Calculated properties

HfNb2TiO8 in Cmm2, +1.5% uniaxial strain along [001] / PBEsol / longest Hf bond length in the first coordination shell: 2.086 Å / ⟨ε⊥⟩: -0.495 %
HfTiV2O8 in Cm, +2.4% biaxial strain in the (010) plane / PBEsol / longest Hf bond length in the first coordination shell: 2.174 Å / strain perpendicular to the (010) plane: -1.632 %
HfSn3O8 in Cmmm, at 4.5 GPa / r2SCAN / longest Hf bond length in the first coordination shell: 2.188 Å / relative volume variation: -1.795 %
WHfSi2O8 in Imm2, +1% biaxial strain in the (001) plane / r2SCAN / longest Hf bond length in the first coordination shell: 2.185 Å / strain perpendicular to the (001) plane: -0.530 %
HfZrS4 in P2/m, +2% biaxial strain in the (100) plane / PBE+D3(BJ) / longest Hf bond length in the first coordination shell: 2.557 Å / strain perpendicular to the (100) plane: -0.816 %
HfZr6CN6 in Cm, +1.5% biaxial strain in the (100) plane / LDA / longest Hf bond length in the first coordination shell: 2.301 Å / strain perpendicular to the (100) plane: -0.798 %
HfGeSi4N8 in Pm, +1.2% biaxial strain in the (001) plane / PBEsol / longest Hf bond length in the first coordination shell: 2.020 Å / strain perpendicular to the (001) plane: -0.835 %
HfTiNb2N4 in P2/m, -0.75% biaxial strain in the (001) plane / PBEsol / longest Hf bond length in the first coordination shell: 2.173 Å / strain perpendicular to the (001) plane: 0.729 %
HfNbTi2O8 in Pmmm / PBE / longest Hf bond length in the first coordination shell: 2.074 Å
HfZrO4 in C2/m, -0.5% biaxial strain in the (010) plane / PBE / longest Hf bond length in the first coordination shell: 2.208 Å / strain perpendicular to the (010) plane: 0.460 %
Hf3TaTi2N6 in C2/m, -3% biaxial strain in the (001) plane / r2SCAN / longest Hf bond length in the first coordination shell: 2.226 Å / strain perpendicular to the (001) plane: 2.268 %
α-HfNBr, at 2 GPa / PBE+D3(BJ) / longest Hf bond length in the first coordination shell: 2.124 Å / relative volume variation: -5.177 %
Hf4S5Te3 in Pm, +1.5% uniaxial strain along [010] / PBE+D3(BJ) / longest Hf bond length in the first coordination shell: 2.881 Å / ⟨ε⊥⟩: -0.274 %
HfSiO4 in Cmmm, +1.2% biaxial strain in the (001) plane / PBE / longest Hf bond length in the first coordination shell: 2.147 Å / strain perpendicular to the (001) plane: -0.738 %
Hf3Ni2Si3 in Cmcm, +1.2% biaxial strain in the (100) plane / PBEsol / longest Hf bond length in the first coordination shell: 3.425 Å / strain perpendicular to the (100) plane: -1.010 %
HfW2TiO8 in Cmmm, -0.5% uniaxial strain along [001] / r2SCAN / longest Hf bond length in the first coordination shell: 2.140 Å / ⟨ε⊥⟩: 0.158 %
HfZr2NbO8 in Pmm2, +3% uniaxial strain along [100] / PBEsol / longest Hf bond length in the first coordination shell: 2.088 Å / ⟨ε⊥⟩: -0.908 %
HfTiN2 in C2, +2.4% biaxial strain in the (001) plane / PBEsol / longest Hf bond length in the first coordination shell: 2.252 Å / strain perpendicular to the (001) plane: -1.804 %
Hf3Nb2Mo3N8 in Pm, +1.5% uniaxial strain along [100] / PBEsol / longest Hf bond length in the first coordination shell: 2.296 Å / ⟨ε⊥⟩: -0.400 %
o-HfO2 in Pca21, -2% biaxial strain in the (001) plane / PBEsol / longest Hf bond length in the first coordination shell: 2.189 Å / strain perpendicular to the (001) plane: 1.383 %
Hf2WTiO8 in Cmm2, -1.2% uniaxial strain along [001] / PBEsol / longest Hf bond length in the first coordination shell: 2.095 Å / ⟨ε⊥⟩: 0.408 %
HfWO4 in Pc, -0.75% biaxial strain in the (100) plane / PBE / longest Hf bond length in the first coordination shell: 2.578 Å / strain perpendicular to the (100) plane: 0.699 %
Hf2SnGeO8 in Immm, +0.5% biaxial strain in the (100) plane / r2SCAN / longest Hf bond length in the first coordination shell: 2.109 Å / strain perpendicular to the (100) plane: -0.305 %
Hf2TiRuN4 in Pmmm, at 6 GPa / PBE / longest Hf bond length in the first coordination shell: 2.216 Å / relative volume variation: -2.096 %